HSE06 predicts that LaFe2Ga [#194] has an atomic volume of 20.7 A^3/atom. SevenNet-l3i5 (machine-learned potential) gives Pb2ZrSnO6 [#6] an atomic volume of 14.8 A^3/atom. WC predicts that Cu2HgSiSe4 [#121] has a Voigt–Reuss–Hill shear modulus of 21.03 GPa, an E_VRH of 57.73 GPa, a C11 of 96.56 GPa, a C12 of 69.50 GPa, a C13 of 66.86 GPa and a C33 of 83.84 GPa. In experiments on Ga0.5In0.5As (alloy, F-43m), the band gap is 0.75 eV. HSE12s gives GaInAs2 [#26] a calculated direct gap E_g,dir of 0.829 eV. MACE-MPA-0 (machine-learned potential) gives Hf2CoSi2 [C2/m] an atomic volume of 15.5 A^3/atom. PET-OMat-S (machine-learned potential) gives Sr2Au4AgSn3 [#115] an atomic volume of 25.4 A^3/atom. WC predicts that WMo4Ni [P3m1] has a density of electronic states g(E) within roughly 0.2 eV on either side of the Fermi level of 1.019 states/eV per atom. In experiments on Cu2In (P63/mmc), the formation enthalpy is -24 kJ/mol (η). MS-PBEl gives Ni2In-type Cu2In a ΔH_f of 0.06 eV per atom. HSE03 gives LiGaSnSe4 [#82] a calculated direct gap E_g,dir of 2.267 eV. r²SCAN+D4 gives C6H6B2F2O4 [#2] a ΔH_f of -0.97 eV per atom. As measured, MgSnO3 (phase not stated) has an optical gap of 3.38 eV (film, direct allowed, spray-deposited from 1:1 Mg:Sn solution, annealed at 500 C, Tauc plot). HSE06@PBE gives ilmenite MgSnO3 a calculated band gap E_g of 4.45 eV. WC gives MnCuCo4Sn2 [#123] (+1.5% biaxial strain in the (001) plane) a magnetic moment of 0.71 μB/atom. r2SCAN gives ScHfAu4Si2 [#38] a ΔH_f of -0.49 eV per atom. r2SCAN predicts that Pt4Cd3Al [I4/mmm] (on the lattice of Pt4Zn3Al) has a mean NN distance of 2.635 Å and a mean Cd-site bond distance (CN = 12) of 2.742 Å. r²SCAN+rVV10 gives Ge2SSe [Pmn21] (+0.8% biaxial strain in the (010) plane) (remark: doubtful) a m_e* of 0.30 m_e. LDA+U gives FeZnPb2O6 [R3] (+3% uniaxial strain along [0001]) a magnetic moment of 0.36 μB/atom. HSE06 predicts that In2Ga3P5 [#8] (-2.4% uniaxial strain along [010]) has an energy difference ΔE with respect to the unstrained lattice of 5.259 meV per atom and a σ_uniaxial (tensile > 0) of -3.094 GPa. PET-OMat-S (machine-learned potential) predicts that HfTa2Fe3 [P4/mmm] has a C44 of 61.59 GPa, a Hill-averaged Poisson ratio of 0.344, a polycrystalline longitudinal sound velocity of 4.572 km/s, a speed of sound (shear waves, polycrystal) of 2.232 km/s and an elastic Debye temperature θ_D of 304.4 K. HSE06+D3(BJ) gives C14H12O8S4 [#2] (at 4.5 GPa) (remark: doubtful: the k-points may have missed a band edge, or a crossing of bands) a m_e* of 2.89 m_e. PBEsol predicts that CsVAs2O7 [#5] (+1.5% biaxial strain in the (010) plane) has a magnetic moment of 0.18 μB/atom. HSE06 predicts that Cd6SSe4Te [#156] has a density of electronic states g(E) within roughly 0.4 eV on either side of the Fermi level of 0.082 states/eV per atom. PBEsol gives Ta2Co [I4/mcm] (+2% biaxial strain in the (110) plane) an energy difference ΔE with respect to the unstrained lattice of 11.42 meV per atom and an average in-plane stress (tensile positive) of 5.750 GPa. HSE06 predicts that In5N2PAs2 [#44] has a density of electronic states g(E) within roughly 0.2 eV on either side of the Fermi level of 0.015 states/eV per atom. SCAN predicts that Ag2TlNbO4 [I-42m] (remark: doubtful: it relaxed to a cell whose proportions differ from the given one's by over 8%) has a ΔH_f of -1.40 eV per atom.